Calculated properties

- ordered CdSe0.8Te0.2 (I-4m2, no. 119): PET-OMAD-S (machine-learned potential) lowest optical-branch frequency at the BZ center (negative for an imaginary mode) 29.41 cm-1
- hexagonal PtSn, -3% axial strain in the [11-20] direction: MACE-MPA-0 (machine-learned potential) lowest optical-branch frequency at the BZ center (negative for an imaginary mode) 77.28 cm-1